{"compound": "SiOₓ glass (x = 1.75, simulated as Si40O70)", "system": "reaction Si-Si + HCl → Si-Cl + H-Si of one molecule with one Si-Si bond, at one 2.35 Å bond picked for a low transition state, with the attacked Si bonded to 3 O and 1 Si, and the leaving Si to 3 O and 1 Si at angles of 105°, 112° and 116° to the bond, in the product", "method": "r2SCAN+rVV10", "remark": "the glass is a bond-switching model", "distance from the attacked Si to the leaving Si [Å]": 3.95, "distance from the attacked Si to the molecule's Cl [Å]": 2.02, "distance from the molecule's Cl to the transferred H [Å]": 4.84, "distance from the leaving Si to the transferred H [Å]": 1.46}